DFT results

| Formula | Case | Theory | Remark | Enthalpy of mixing from the two-dimensional end members GaS and InS of the same structure type [meV atom⁻¹] |
|---|---|---|---|---|
| GaInS2 | freestanding sheet | optB86b-vdW | doubtful: it includes the strain energy of another functional's geometry | 12.46 |